Calculated properties

Measurements on AsSe3Tl3 (hexagonal, R3m) find a thermal conductivity of 0.35 W/(m K) (single crystal, 300 K).
Q: What does Boltzmann equation in r2SCAN+rVV10 give for AsSe$_3$Tl$_3$ [P2$_1$3] (temperature: 300)?
A: The average lattice thermal conductivity at room temperature from the Boltzmann transport equation with r2SCAN is 0.31 W m-1 K-1, the lowest principal lattice thermal conductivity at room temperature from the phonon Boltzmann equation with r2SCAN force constants is 0.31 W m-1 K-1, the ratio of maximum to minimum directional lattice thermal conductivity at room temperature from the Boltzmann transport equation with the r2SCAN functional is 1.00, the r2SCAN BTE mode-averaged phonon linewidth normalized by frequency at room temperature is 6.75 % and the Wigner coherence term as a fraction of the total lattice thermal conductivity at room temperature (r2SCAN, Boltzmann transport) is 47.43 %.

Task: estimate the Boltzmann equation in r2SCAN+rVV10 result for ordered SiTe$_{0.5}$S$_{0.5}$ [Cc] (temperature: 300).
Answer: average lattice thermal conductivity at room temperature from the Boltzmann transport equation with r2SCAN 3.96 W m-1 K-1, lowest principal lattice thermal conductivity at room temperature from the phonon Boltzmann equation with r2SCAN force constants 0.71 W m-1 K-1, ratio of maximum to minimum directional lattice thermal conductivity at room temperature from the Boltzmann transport equation with the r2SCAN functional 8.42, r2SCAN BTE mode-averaged phonon linewidth normalized by frequency at room temperature 1.54 % and Wigner coherence term as a fraction of the total lattice thermal conductivity at room temperature (r2SCAN, Boltzmann transport) 3.77 %

Task: estimate the Boltzmann equation in r2SCAN result for LaGaTeO6 [P312] (temperature: 300).
Answer: average lattice thermal conductivity at room temperature from the Boltzmann transport equation with r2SCAN 7.18 W m-1 K-1, κ$_{lat}$ along the lowest-conductivity axis (T = 300 K, r²SCAN) 6.50 W m-1 K-1, ratio of maximum to minimum directional lattice thermal conductivity at room temperature from the Boltzmann transport equation with the r2SCAN functional 1.16, r2SCAN BTE mode-averaged phonon linewidth normalized by frequency at room temperature 1.49 % and Wigner coherence term as a fraction of the total lattice thermal conductivity at room temperature (r2SCAN, Boltzmann transport) 3.11 %

Q: What does Boltzmann equation in r2SCAN give for the indium sulfide In$_3$S$_2$ [C2/m] (temperature: 300)?
A: The average lattice thermal conductivity at room temperature from the Boltzmann transport equation with r2SCAN is 0.58 W m-1 K-1, the lowest principal lattice thermal conductivity at room temperature from the phonon Boltzmann equation with r2SCAN force constants is 0.39 W m-1 K-1, the ratio of maximum to minimum directional lattice thermal conductivity at room temperature from the Boltzmann transport equation with the r2SCAN functional is 1.99, the r2SCAN BTE mode-averaged phonon linewidth normalized by frequency at room temperature is 6.42 % and the Wigner coherence term as a fraction of the total lattice thermal conductivity at room temperature (r2SCAN, Boltzmann transport) is 22.84 %.

Q: What does Boltzmann equation in r2SCAN give for Ca2Ge3O8 [C2/m] (temperature: 300)?
A: The average lattice thermal conductivity at room temperature from the Boltzmann transport equation with r2SCAN is 7.58 W m-1 K-1, the κ$_{lat}$ along the lowest-conductivity axis (T = 300 K, r²SCAN) is 5.96 W m-1 K-1, the ratio of the largest to the smallest principal lattice thermal conductivity at room temperature calculated with r2SCAN is 1.7, the mean fractional phonon linewidth ⟨Γ/ω⟩ at room temperature from r²SCAN is 2.5 % and the Wigner coherence term as a fraction of the total lattice thermal conductivity at room temperature (r2SCAN, Boltzmann transport) is 6.00 %.

Q: What does Boltzmann equation in r2SCAN+rVV10 give for BiLaOSe$_2$ [R$\bar{3}$m] (temperature: 300, grain: 50)?
A: The average lattice thermal conductivity at room temperature from the Boltzmann transport equation with r2SCAN is 3.11 W m-1 K-1, the lowest principal lattice thermal conductivity at room temperature from the phonon Boltzmann equation with r2SCAN force constants is 1.17 W m-1 K-1, the ratio of maximum to minimum directional lattice thermal conductivity at room temperature from the Boltzmann transport equation with the r2SCAN functional is 3.48, the r2SCAN BTE mode-averaged phonon linewidth normalized by frequency at room temperature is 2.17 %, the Wigner coherence term as a fraction of the total lattice thermal conductivity at room temperature (r2SCAN, Boltzmann transport) is 5.11 % and the orientationally averaged lattice contribution to the thermal conductivity for a crystallite size of 50 nm at room temperature (vdW-corrected r2SCAN) is 1.8 W m-1 K-1.

Q: What does Boltzmann equation in r2SCAN give for monoclinic P$_4$Ru (temperature: 300)?
A: The average lattice thermal conductivity at room temperature from the Boltzmann transport equation with r2SCAN is 22.12 W m-1 K-1, the lowest principal lattice thermal conductivity at room temperature from the phonon Boltzmann equation with r2SCAN force constants is 20.49 W m-1 K-1, the ratio of maximum to minimum directional lattice thermal conductivity at room temperature from the Boltzmann transport equation with the r2SCAN functional is 1.23, the r2SCAN BTE mode-averaged phonon linewidth normalized by frequency at room temperature is 0.43 % and the Wigner coherence term as a fraction of the total lattice thermal conductivity at room temperature (r2SCAN, Boltzmann transport) is 0.49 %.

Q: What does Boltzmann equation in r2SCAN give for MnGe2O6 [P42/mnm] (temperature: 300) (remark: without scattering by spins)?
A: The average lattice thermal conductivity at room temperature from the Boltzmann transport equation with r2SCAN is 35.68 W m-1 K-1, the κ$_{lat}$ along the lowest-conductivity axis (T = 300 K, r²SCAN) is 31.5 W m-1 K-1 and the ratio of maximum to minimum directional lattice thermal conductivity at room temperature from the Boltzmann transport equation with the r2SCAN functional is 1.39.